Calculated properties

Within MACE-MPA-0 (machine-learned potential), Rh₄Ni (No. 87) (under 5 GPa) (remark: without LO-TO splitting) is found to have a highest Γ-point phonon frequency of 209 cm⁻¹.
Within TASK, Li2SrPbBi2 (P-3m1) is found to have a directional harmonic mean hole mass ⟨1/mh*⟩⁻¹ of 0.243 m0 and a median energy of optical transitions of 2.436 eV.
NbRuRhAl (No. 99) was studied in WC (remark: doubtful: it includes the strain energy of another functional's geometry), where its E_form equals -0.61 eV atom⁻¹.
Mn₂Pt₃Cu (No. 123) was studied in PBEsol, where its bulk modulus B0 equals 202 GPa.